According to PBE+U, Sr3NiIrO6 (space group R-3c) has a mean atomic volume of 13.9 Å^3/atom. According to GGA-PBEsol, LiAgGa2 (space group Fm-3m) has a mean atomic volume of 15.7 Å^3/atom. At the optB88-vdW level, SnTiO2S (space group Pmm2) (at 5 GPa) shows a mean atomic volume of 15.1 Å^3/atom. According to Tersoff (force field), GeSi3 (space group R3m) (-1.5% biaxial strain in the (0001) plane) has a mean atomic volume of 20.2 Å^3/atom.